{"formula": "CaLiSn", "sg": "I4/mmm", "xc": "HSE06", "C33 [GPa]": 74.30, "C44 [GPa]": 17.59, "VRH Poisson's ratio": 0.237, "polycrystalline longitudinal elastic wave velocity v_l [km s⁻¹]": 4.209, "polycrystalline transverse sound velocity [km s⁻¹]": 2.471, "Debye characteristic temperature from elastic data [K]": 274.8}
{"formula": "Ti3NbAl2N2 (titanium niobium aluminum nitride)", "sg": "P3m1", "xc": "PBEsol", "C33 [GPa]": 313.5, "C44 [GPa]": 137.3, "VRH Poisson's ratio": 0.217, "polycrystalline longitudinal elastic wave velocity v_l [km s⁻¹]": 8.144, "polycrystalline transverse sound velocity [km s⁻¹]": 4.898, "Debye characteristic temperature from elastic data [K]": 683.6}
{"formula": "Mg3AuGa3Ge2 (magnesium gold gallium germanide)", "sg": "P-62m", "xc": "PBEsol", "C33 [GPa]": 132.7, "C44 [GPa]": 22.36, "VRH Poisson's ratio": 0.326, "polycrystalline longitudinal elastic wave velocity v_l [km s⁻¹]": 4.139, "polycrystalline transverse sound velocity [km s⁻¹]": 2.102, "Debye characteristic temperature from elastic data [K]": 266.7}
{"formula": "Tl2CdZnF6", "sg": "P4/mmm", "xc": "PBEsol", "C33 [GPa]": 118.2, "C44 [GPa]": 17.17, "VRH Poisson's ratio": 0.349, "polycrystalline longitudinal elastic wave velocity v_l [km s⁻¹]": 3.711, "polycrystalline transverse sound velocity [km s⁻¹]": 1.785, "Debye characteristic temperature from elastic data [K]": 239.4}
{"formula": "RbCdP (rubidium cadmium phosphide)", "sg": "P6_3/mmc", "xc": "vdW-DF3-opt1", "C33 [GPa]": 37.95, "C44 [GPa]": 15.49, "VRH Poisson's ratio": 0.233, "polycrystalline longitudinal elastic wave velocity v_l [km s⁻¹]": 3.780, "polycrystalline transverse sound velocity [km s⁻¹]": 2.230, "Debye characteristic temperature from elastic data [K]": 238.8}
{"formula": "YHf2N3 (yttrium hafnium nitride)", "sg": "P-3m1", "xc": "PBEsol", "C33 [GPa]": 437.3, "C44 [GPa]": 188.8, "VRH Poisson's ratio": 0.219, "polycrystalline longitudinal elastic wave velocity v_l [km s⁻¹]": 6.492, "polycrystalline transverse sound velocity [km s⁻¹]": 3.894, "Debye characteristic temperature from elastic data [K]": 557.2}
{"formula": "Ti3VAl2C2", "sg": "P3m1", "xc": "PBEsol", "C33 [GPa]": 287.4, "C44 [GPa]": 127.5, "VRH Poisson's ratio": 0.188, "polycrystalline longitudinal elastic wave velocity v_l [km s⁻¹]": 8.496, "polycrystalline transverse sound velocity [km s⁻¹]": 5.265, "Debye characteristic temperature from elastic data [K]": 733.7}
{"formula": "Mg3NbIr4 intermetallic", "sg": "P4/mmm", "xc": "PBEsol", "C33 [GPa]": 262.4, "C44 [GPa]": 112.2, "VRH Poisson's ratio": 0.281, "polycrystalline longitudinal elastic wave velocity v_l [km s⁻¹]": 4.916, "polycrystalline transverse sound velocity [km s⁻¹]": 2.711, "Debye characteristic temperature from elastic data [K]": 365.8}
{"formula": "HfTiMnIr", "sg": "P4mm", "xc": "HSE06", "C33 [GPa]": 423.4, "C44 [GPa]": 111.7, "VRH Poisson's ratio": 0.253, "polycrystalline longitudinal elastic wave velocity v_l [km s⁻¹]": 5.424, "polycrystalline transverse sound velocity [km s⁻¹]": 3.117, "Debye characteristic temperature from elastic data [K]": 417.1}
{"formula": "Cr2MoFe intermetallic", "sg": "R-3m", "xc": "PBEsol", "C33 [GPa]": 417.5, "C44 [GPa]": 106.0, "largest on-site spin moment [Bohr magnetons]": 1.842, "VRH Poisson's ratio": 0.303, "polycrystalline longitudinal elastic wave velocity v_l [km s⁻¹]": 6.793, "polycrystalline transverse sound velocity [km s⁻¹]": 3.608}
{"formula": "BaZn3Al intermetallic", "sg": "I4mm", "xc": "HSE06", "C33 [GPa]": 54.31, "C44 [GPa]": 26.19, "VRH Poisson's ratio": 0.293, "polycrystalline longitudinal elastic wave velocity v_l [km s⁻¹]": 3.733, "polycrystalline transverse sound velocity [km s⁻¹]": 2.021, "Debye characteristic temperature from elastic data [K]": 235.7}
{"formula": "Y3Co2Ga intermetallic", "sg": "P4/mmm", "xc": "r²SCAN", "C33 [GPa]": 133.1, "C44 [GPa]": 47.75, "largest on-site spin moment [Bohr magnetons]": 1.488, "VRH Poisson's ratio": 0.233, "polycrystalline longitudinal elastic wave velocity v_l [km s⁻¹]": 4.699, "polycrystalline transverse sound velocity [km s⁻¹]": 2.772}
{"formula": "YNb2Ru3 intermetallic", "sg": "P4/mmm", "xc": "PBEsol", "C33 [GPa]": 200.8, "C44 [GPa]": 57.29, "Drude ħω_p (rms average over x, y and z) [eV]": 3.887, "free-carrier plasma energy in the ab plane [eV]": 3.847, "ħω_p,c [eV]": 3.966, "orientationally averaged ρλ figure of merit [10⁻¹⁶ Ω m²]": 11.78}
{"formula": "RbNaZrF6 (rubidium sodium zirconium fluoride)", "sg": "P312", "xc": "PBEsol", "C33 [GPa]": 21.87, "C44 [GPa]": 10.63, "VRH Poisson's ratio": 0.304, "polycrystalline longitudinal elastic wave velocity v_l [km s⁻¹]": 3.274, "polycrystalline transverse sound velocity [km s⁻¹]": 1.737, "Debye characteristic temperature from elastic data [K]": 216.0}
{"formula": "Na2RhO2F", "sg": "P-3m1", "xc": "PBEsol", "C33 [GPa]": 137.4, "C44 [GPa]": 50.51, "VRH Poisson's ratio": 0.256, "polycrystalline longitudinal elastic wave velocity v_l [km s⁻¹]": 6.008, "polycrystalline transverse sound velocity [km s⁻¹]": 3.442, "Debye characteristic temperature from elastic data [K]": 508.7}
{"formula": "SrPtSn2Si (strontium platinum tin silicide)", "sg": "I4mm", "xc": "PBEsol", "C33 [GPa]": 123.6, "C44 [GPa]": 38.97, "VRH Poisson's ratio": 0.311, "polycrystalline longitudinal elastic wave velocity v_l [km s⁻¹]": 3.974, "polycrystalline transverse sound velocity [km s⁻¹]": 2.080, "Debye characteristic temperature from elastic data [K]": 243.8}